{"compound": "Ge₂AsP₃", "space_group": "Pnma, no. 62", "system": "temperature: 300, bands: hse06, carriers: holes, doping: 19", "method": "perturbation theory (r2SCAN)", "high-frequency dielectric constant used as input to AMSET": 8.9}
{"compound": "SmInO₃", "space_group": "P6₃cm, no. 185", "method": "DFT (r2SCAN)", "mass density [g/cc]": 7.09, "energy relative to competing phases [meV per atom]": -15}
{"compound": "ThPtP", "space_group": "P6̄m2, no. 187", "system": "wavelength: 633, thickness: 10", "method": "PBEsol, from the optical spectrum", "free-carrier plasma frequency ωp [eV]": 3.73}
{"compound": "USb₂O₆", "space_group": "C2/m, no. 12", "method": "r2SCAN+rVV10", "min ω_opt(Γ) [cm⁻¹]": 94, "max. Gamma-point phonon frequency (incl. LO/TO splitting) [cm⁻¹]": 901, "average frequency of the IR-active modes [cm⁻¹]": 185}